trigonal Pt2Se3Te3Ti in P31m, no. 157 was studied in r²SCAN+D3(BJ), where its energy of formation equals -0.6 eV/atom.